We ran LAK + Landauer transport on interstitial O at the asymmetric 35.4° grain boundary (1 -4 1)/(-11 -4 5) (Σ27) in bcc Mo (site ranked 74 of 87 from the most stable by a learned potential, 0.79 solute atoms per nm²) (remark: the same calculation in r2SCAN missed its lab check on pure metals' clean boundaries) and found that its additional specific resistance due to the solute is 0.065 fΩ m², its AR is 1.06 fΩ m², its mean probability of electron backscattering into the (1 -4 1) grain for incidence from that grain is 55.9 %, its mean probability of electron backscattering into the (-11 -4 5) grain for incidence from that grain is 55.1 % and its Landauer–Büttiker conductance per unit area is 0.5229 ×10¹⁵ S/m².